With r²SCAN+rVV10, we obtain for C9H14AgN3O5 (P-1) a hole mass (along a) of 1.4 m_e and a hole mass (at 10° from b) of 2.2 m_e. Calculations on Sr₃Sc₂O₅Cl₂ (No. 139) with DFT-r2SCAN yield a field gradient Vzz (Sc) of 5.90 ×10²¹ V/m², a field gradient's asymmetry (Sc) of 0.00, a quadrupole coupling size (Sc) of 31.4 MHz, a highest NQR line (Sc) of 6.72 MHz, a field gradient Vzz (Cl) of 1.15 ×10²¹ V/m² and a field gradient's asymmetry (Cl) of 0.00. With r²SCAN+rVV10, we obtain for C₅H₁₄AsNO₄ (No. 4) a formation energy of -0.51 eV per atom. Calculations on C₁₅H₁₈INO (No. 2) with r²SCAN+rVV10 yield a calculated band gap of 3.19 eV. Calculations on C9H13Cl3N2O (P-1) with r²SCAN+rVV10 yield an electron effective mass of 18.00 electron masses. With DFT-HSE06, we obtain for KLiTe (No. 129) a calculated least direct gap of 3.37 eV, a calculated band gap with spin-orbit coupling of 3.10 eV and a calculated least direct gap with spin-orbit coupling of 3.10 eV. With DFT-r2SCAN, we obtain for Nd₂Ni₁₂P₇ (No. 174) a resistivity times mean free path along worst axis of 56.3 ×10⁻¹⁶ Ω m². With r²SCAN+U, we obtain for LaMoO₄ (No. 63) a Neel temperature of 27 K, a mean field temperature of 99 K, a Curie Weiss temperature of -98 K, a magnon bandwidth of 51 meV and a fastest magnon speed of 29 km/s.